HfTiO4 [Pmmn], at 5 GPa
functional: PBE
remark: doubtful
hole mass (harmonic mean over directions): 1.153 m_e